First-principles data

* Mo2RuCuAl8 (#25), biaxial ε_∥ = -2%, (001) plane: PET-OMAD-S (machine-learned potential) energy relative to the unstrained cell 13.60 meV/atom, mean in-plane stress, positive in tension -6.474 GPa
* Ga2AlInAs3Sb (#25), (010)-plane biaxial strain: -4.5%, cell clamped out of plane: DFT-PBEsol (remark: doubtful) energy relative to the unstrained cell 52.08 meV/atom
* Fe5CoB6 (#38), (100)-plane biaxial strain: +3.6%, cell clamped out of plane: PET-OMat-S (machine-learned potential) energy relative to the unstrained cell 32.41 meV/atom, mean in-plane stress, positive in tension 16.56 GPa
* ordered Ge2.5Si0.5N4 (#166), biaxial ε_∥ = -3%, (0001) plane: PET-OMat-S+D3(BJ) (machine-learned potential) energy relative to the unstrained cell 37.38 meV/atom, mean in-plane stress, positive in tension -21.77 GPa
* YSc2In3N6 (C2/m), +0.8% uniaxial strain along [010]: PET-OMAD-S (machine-learned potential) energy relative to the unstrained cell 0.687 meV/atom, uniaxial stress, positive in tension 2.082 GPa
* Ti2Ta2NbCo5 (#123), biaxial ε_∥ = -3%, (110) plane: DFT-PBE (remark: doubtful) energy relative to the unstrained cell 15.92 meV/atom
* θ-aluminum(III) oxide, biaxial ε_∥ = +1%, (001) plane: DFT-PBE energy relative to the unstrained cell 2.330 meV/atom, mean in-plane stress, positive in tension 3.846 GPa
* Fe4Ta2O9 (#165), biaxial ε_∥ = +1.5%, (0001) plane: MACE-MPA-0 (machine-learned potential) energy relative to the unstrained cell 3.904 meV/atom, mean in-plane stress, positive in tension 3.504 GPa
* ordered Ge0.625Si0.375 (#160), uniaxial [0001] strain of +2.25%: Tersoff (force field) energy relative to the unstrained cell 5.321 meV/atom, uniaxial stress, positive in tension 3.503 GPa
* Fe3Pt2Co3 (#115), biaxial ε_∥ = +0.5%, (001) plane: PET-OMat-S (machine-learned potential) energy relative to the unstrained cell 0.415 meV/atom, mean in-plane stress, positive in tension 1.042 GPa
* B1 zirconium(III) nitride, (110)-plane biaxial strain: +4.5%, cell clamped out of plane: SevenNet-l3i5 (machine-learned potential) energy relative to the unstrained cell 75.80 meV/atom, mean in-plane stress, positive in tension 19.78 GPa
* FePtPdNi (Pmmm), -2% uniaxial strain along [001]: PET-OMat-S (machine-learned potential) energy relative to the unstrained cell 2.563 meV/atom, uniaxial stress, positive in tension -2.969 GPa